Calculated properties

* polar Pca2₁ orthorhombic Hf0.5Zr0.5O2, biaxially strained (-2%) (001) film, single Hf16Zr16O64 SQS, coherent polarization reversal, O-crossing path through Pbcm (cation planes traversed): DFT-r2SCAN (remark: not checked against measurements) transition-state energy for polarization switching, relative to the initial polar state 152.4 meV per formula unit, half of the polarisation reversal 2P_s along the c-axis 66.6 μC/cm²
* NiSi2 (Fm-3m), free-standing 0.47 nm diameter [110] nanowire, 5 atoms per repeat, as Ni2Si3: PBEsol on rescaled r2SCAN geometries (remark: this method missed its lab check on elements' work functions) work function Φ 4.59 eV
* non-crystalline In-Zn oxide of metal composition In:Zn = 1:3, O atom (neighbours Zn at 1.86 Å (which has 4 O), Zn at 1.91 Å (4 O), Zn at 1.98 Å (4 O); 3.08 Å from the defect) at an O vacancy holding one H (charge +1; as H on metal; the missing O was bonded to 1 In and 3 Zn; nearest metals Zn at 1.9 Å, In at 2.1 Å, Zn at 2.3 Å, Zn at 2.8 Å and Zn at 3.2 Å): LAK on r2SCAN geometries (remark: such values missed their lab check; a learned potential made the glass) C_Q (e²qQ/h) of ¹⁷O -3.96 MHz, quadrupolar asymmetry parameter η_Q 0.72
* RhCl(PF3)2* → Rh(PF3)2* + Cl* on Rh(111): RPBE//rev-vdW-DF2 (remark: it probably has a faster way to split; the top lies below the separated reactants or products) forward activation barrier from the adsorbed reactant -0.13 eV, energy of the activated complex relative to the reactant in the gas phase -1.61 eV
* amorphous HfO2 on amorphous Al2O3, Hf atom (bonded to 6 O at 2.00 to 2.44 Å and 1 Hf at 3.60 Å; 1.9 Å from the defect's centre; 3.7 Å into the amorphous HfO2 from the interface) at an O vacancy (charge 0; 4.1 Å into the amorphous HfO2 from the interface) in a stack: DFT-HSE06 (remark: one small model of the interface) Hf IAO charge (ground state) 1.29 e
* loss of H⁺ from [NbO(O2)(OH)2(H2O)2]⁻ to give [NbO(O2)(OH)3(H2O)]²⁻ in aqueous solution, ligand, in any protonation state: peroxide: r2SCAN-D4/SMD//B3LYP-D4 with no outer waters and a literature proton hydration energy (remark: the same calculation in ωB97M-V/SMD missed its lab check; the method's mean absolute error on like measurements is 4.0 log units) acidity constant pK_a at 25 °C 12.4
* free-standing HfO2 slab (parent phase: polar orthorhombic Pca21, orientation: (101), cation layers: 8), polar axis ∥ c, 1 O_ads (peroxide)/36 Å² on each face: r2SCAN+rVV10 (remark: not checked against measurements; includes the effect of the field from its faces' net charge; it may have no barrier to the lower form; only metastable) half the slab's total excess 2D stress along the 5.01 Å lattice vector (tensile positive) -4.61 N/m, excess in-plane normal force per unit width per face perpendicular to the 5.01 Å cell edge (positive in tension) 2.00 N/m, magnitude of the excess shear stress per face along the 5.01 Å cell edge 0.56 N/m
* SiFN(CH3)2 adsorbed on Si-terminated hexagonal MoSi2(10-11): optB88-vdW//rev-vdW-DF2 (remark: the same calculation in rev-vdW-DF2 missed its lab check) ΔE_f (references: CH4(g), NH3(g), SiH4(g), HF(g), H2(g)) -1.17 eV
* reaction 5 TaCl5(g) + 25/3 NH3(g) → Ta5N6(s) + 7/6 N2(g) + 25 HCl(g): r2SCAN+rVV10//rev-vdW-DF2 (remark: this method missed its lab check, putting depositions too far uphill) electronic energy of reaction 13.99 eV, Gibbs reaction energy at 200 °C, all gases at 1 bar each 4.24 eV, Gibbs reaction energy at 300 °C, all gases at 1 bar each 2.73 eV, Gibbs reaction energy at 400 °C, all gases at 1 bar each 1.19 eV
* gaseous InFBr2, name: dibromofluoroindium: ωB97M-V//ωB97X-D3(BJ) (remark: not checked against measurements) vertical ionisation energy (VIE) 11.16 eV, adiabatic ionization potential 10.62 eV, EA_vert 1.22 eV, AEA 2.42 eV, VDE of the anion 3.42 eV
* H-terminated Si(100)-(2×1), one H per dimer atom, after substituting Cl for 0.8 H per nm², 1.18 nm² supercell: HSE06//r2SCAN+rVV10 (remark: r2SCAN+rVV10 missed its lab check on level shifts) ΔV_vac relative to the unmodified surface, referenced to the bulk-like potential in the slab interior 0.22 eV
* monoclinic ZrO2(001) on amorphous SiO2, Si atom (bonded to 4 O at 1.61 to 1.64 Å; 5.7 Å into the amorphous SiO2 from the interface) in a stack: HSE06 ΔSCF (remark: atoms' shifts narrowly missed their lab check; one small model of the interface; the frozen core made Si's shifts 12% too large in test molecules) Si 2p binding energy shift relative to the average inside the amorphous SiO2 0.24 eV
* t-Hf0.5Zr0.5O2 (112) slab in vacuum (P42/nmc, 8 cation layers), indexing cell 3.6 × 3.6 × 5.2 Å, alternate-plane Hf/Zr order, substitution per face: 2 × (2 F for one O) per 37 Å²: LDA on r2SCAN+rVV10 geometries (remark: not checked against measurements; rough, as the bare film leaves this phase) substitution energy per O replaced with 2 F, relative to the clean slab, with HF as reactant and H2O as by-product (negative if exothermic) -2.420 eV
* bare (110) face of molybdenum, reaction MoCl5 → MoCl4* + Cl* at a full inhibitor layer of butylamine (bound by BuNH2 → C4H10N* + ½ H2; 5.9 per nm²), less one molecule per cell,, surface cell area 1.54 nm²: rev-vdW-DF2//r2SCAN+rVV10 (remark: not checked against measurements; the top may be a constrained point on the way into the layer) TS energy relative to separated reactants -0.81 eV
* bare Cu(111), reaction [CHO2]* + Hf(NMe2)4 → NMe2* + [CHO2]Hf(NMe2)3* (Hf(NMe2)4 = tetrakis(dimethylamido)hafnium) at a full inhibitor layer of HCOOH (bound by HCOOH → CHO2* + ½ H2; 6.7 per nm²), 1.48 nm² cell: rev-vdW-DF2//r2SCAN+rVV10 (remark: not checked against measurements; from a constrained structure, not a true saddle) TS energy relative to separated reactants 0.30 eV, activation energy E_a referenced to the adsorbed state 1.12 eV
* fcc gold bicrystal with a Σ3 [1-10] asymmetric tilt boundary joining (771) and (113) planes: DFT-PBEsol (remark: not checked against measurements) separation work 2.11 J/m^2
* TiAl (P4/mmm), randomly placed interstitial O atoms, 2.9 per 100 lattice sites: DFT-PBEsol electronic density of states at the Fermi energy, N(E_F) 0.84 states/(eV atom)
* alpha-Al2O3 (R-3c, #167), sodium incorporated on the aluminum sublattice (Na_{Al}), charge -2, atom: Al with 6 O at 1.89 to 1.93 Å, 2.7 Å from the defect: DFT-r2SCAN ground-state Bader charge of Al 2.52 e, Δq_Bader(Al) relative to the pristine bulk 0.00 e
* reaction Ir(C2H4)2(acac)* → Ir(C2H4)(acac)* + C2H4* on Ir(111), acac: acetylacetonate: r2SCAN+rVV10//rev-vdW-DF2 (remark: this method puts whole depositions too far uphill) ΔE_r (each adsorbed species calculated separately) -0.84 eV
* anatase TiO2 co-doped with 1 Y substituting for Ti and 1 interstitial H per 8 formula units, stress-free P1 structure, lowest-energy arrangement identified, parent anatase axes, a ≤ b: DFT-PBEsol (remark: not checked against measurements; the cell is polar, so this may be a frozen ferroelectric's response; includes local shifts around the defects) point-charge polarization with formal ionic charges 5.7 μC/cm²
* gas-phase dissociation BCl(NMe2) → B(NMe2) + Cl: ωB97M-V//ωB97X-D3(BJ) (remark: not checked against measurements) ΔE_diss(0 K) 3.64 eV
* GaInO4Zn (R3m, #160), V_O, ordered structure, O site coordinated by 1 Zn and 3 In, +2 charge state, electron-phonon scattering neglected, defect concentration 1×10²⁰ cm⁻³, directionally averaged: r2SCAN + T-matrix and Boltzmann transport (remark: this method missed its lab check on dopants that give free carriers; the defect's scattering is probably a little low; the real, disordered material conducts heat much less well; a lower structure may have been missed; this charge state may not be the stable one) lattice thermal conductivity at 300 K with a boundary scattering length of 20 nm 5.01 W/m-K, lattice thermal conductivity at 300 K with a boundary scattering length of 100 nm 8.34 W/m-K, lattice thermal conductivity at 300 K with a boundary scattering length of 1000 nm 13.8 W/m-K
* polar α-In2Se3-type monolayer In2S3 covered with a monolayer of MoSe2, 2×2 MoSe2 on the octahedral side of a √3×√3 polar layer strained to match, 30° twist, P away from MoSe2: optB86b-vdW (remark: not checked against measurements; rough, as the gap is nearly or fully closed) interlayer binding energy 19.19 meV/Å², distance from the top atomic plane of the lower layer to the bottom atomic plane of the upper layer 3.320 Å
* beta-Ga2O3 (C2/m, #12), antimony incorporated on the gallium sublattice (Sb_{Ga}), charge 0, on the Ga site with 6 O at 1.94 to 2.07 Å, atom: Sb with 6 O at 2.12 to 2.37 Å, part of the defect: r2SCAN ΔSCF (remark: such values missed their lab check, which had only other elements) Sb 3d XPS chemical shift vs. Sb on the Ga site (q = +2) -2.59 eV, initial-state contribution to the Sb 3d core-level shift relative to substitutional Sb on the Ga site in charge state +2 -2.47 eV, final-state screening term in ΔE_B(Sb 3d) relative to Sb_Ga(q = +2) -0.12 eV